Calculated properties

Q: What does HSE06, as a correction to r²SCAN+rVV10 give for a (111) slab of zincospiroffite (Zn2Te3O8)?
A: The ionisation energy (IE) of the most stable crystal face calculated with HSE06 is 6.98 eV and the electron affinity χ calculated with HSE06 is 2.19 eV.

Q: What does HSE06, as a correction to r²SCAN+rVV10 give for a (1-11) slab of Cu2ZnSiTeSe3 (#1) (remark: from the mean of two faces 0.8 eV apart; a learned potential puts a cut that couldn't be used 0.11 J/m² lower)?
A: The ionisation energy (IE) of the most stable crystal face calculated with HSE06 is 6.21 eV and the electron affinity χ calculated with HSE06 is 4.24 eV.